Calculated properties

| Crystal | Symmetry | System | Theory | Remark | Harmonic average of the effective mass of holes over crystal directions [m0] |
|---|---|---|---|---|---|
| monoclinic ordered SnS1.75Se0.25 | Pm, no. 6 | under uniaxial strain of -1.5% in the [100] direction | PBE+D3(BJ) | doubtful | 0.730 |
| rhombohedral ordered In0.5Al0.5SnO3 | R3, no. 146 | - | PBEsol | - | 2.215 |